Crystal & Symmetry & Theory & Remark & Relative energy (rocksalt phase = 0) [meV/atom] \\
\hline
alpha-germanium monosulfide & - & PET-OMAD-S (machine-learned potential) & doubtful: it includes the strain energy of another functional's geometry & -31.64 \\
zinc-blende NbN & F-43m & DFT (PBEsol) & doubtful: it includes the strain energy of another functional's geometry & 328.7 \\
cubic magnesium sulfide & F-43m, cubic & WC & doubtful: it includes the strain energy of another functional's geometry & 80.74 \\
hexagonal germanium telluride & P6_3/mmc, hexagonal & PET-OMat-S (machine-learned potential) & doubtful: it includes the strain energy of another functional's geometry & 39.87 \\
zinc-blende cadmium telluride & - & PET-MAD-S 1.6 (machine-learned potential) & - & -163.8 \\